Simulation summary

Task: estimate the r2SCAN with half a core hole result for an O atom (of a hydroxyl; neighbours Zn at 2.11 Å (which has 4 O), In at 2.24 Å (5 O), Zn at 2.25 Å (4 O); H at 0.975 Å; 0.98 Å from the defect) at interstitial H (charge +1; as a hydroxyl; nearest metals Zn at 2.4 Å, Zn at 2.4 Å, Ga at 2.7 Å, In at 2.9 Å and Zn at 3.4 Å) in a-InGaZnO4 (low density, 4.75 g/cc) (broadened by 1 eV, energy scale aligned to the experimental peak of ZnO) (remark: not checked against measurements; a learned potential made the glass).
Answer: O K-edge σ_abs at peak 1 of 3 1.16 Mb, O K-edge absorption cross section at the 2nd of 3 peaks 1.02 Mb and O K-edge absorption cross section at the 3rd of 3 peaks 1.09 Mb